Simulation summary

At the GW (G₀W₀@PBE) level, rutile (titania) shows a calculated band gap of 3.04 eV. When it is measured, the band gap is 3.0 eV (rutile, bulk). According to PBEsol, trigonal Ta2SnSiC4 [No. 156] (superlattice with a 2 + 2 repeat) has a density of 8.511 g/cm³, a mean distance to the nearest neighbour of 2.031 Å, a lattice constant a of 3.329 Å, a lattice constant c of 22.64 Å, a mean distance from Si to its 4 nearest neighbours of 1.967 Å and a mean distance from Sn to its 4 nearest neighbours of 2.157 Å. According to rev-vdW-DF2, a 2D sheet of LuTlPI (bilayer, parallel stacking, Tl over Lu) (remark: doubtful) has an electron affinity of 4.10 eV. At the rev-vdW-DF2 level, a 2D sheet of lead(II) bromide (PbBr2) (bilayer, parallel stacking, Br above subsurface Br) shows a binding energy of the two layers of 0.162 J/m².